DFT results

PBEsol on HSE06 geometries run on monoclinic O2Zr in P21/c, monoclinic, C atom occupying an O lattice site (CO), charge +3, spin 1/2, on the O site with 3 Zr at a mean 2.09 Å, about C1 symmetry, nucleus: Zr with 6 O at 2.03 to 2.32 Å and 1 C at 2.48 Å, 2.48 Å from the atom with the most spin (remark: the isotropic part lacks core polarization) finished: b(⁹¹Zr) (axial hf coupling, A∥ = a + 2b) = -7.76 MHz